When silver aluminum ditelluride in I$\bar{4}$2d (-0.8% biaxial strain parallel to (110)) is calculated with MACE-MPA-0+D3(BJ) (machine-learned potential), the total energy per atom referenced to zero strain is 0.805 meV atom⁻¹ and the average in-plane stress (tensile positive) is -0.535 GPa.

When In$_{2}$GaAlP$_{4}$ in Cm (-3.6% biaxial strain parallel to (100)) is calculated with r2SCAN meta-GGA, the largest In–ligand distance in the first coordination shell is 2.542 Å and the lattice strain perpendicular to the (100) planes is 1.983 %.

When MgZn$_{2}$F$_{6}$ in P$\bar{3}$1m (pressurized to 16 GPa) is calculated with vdW-DF-cx, the V/N is 10.1 Å^3/atom.

We ran optPBE-vdW on Ti$_{10}$CdIn in C2/m (-3% axial strain along [100] at fixed cross-section) and found that its near-Fermi-level density of states (DOS, window half-width ≈ 0.4 eV) is 1.359 states/eV per atom, its total energy per atom referenced to zero strain is 7.781 meV atom⁻¹ and its stress along the uniaxial loading direction (positive for tension) is -4.040 GPa.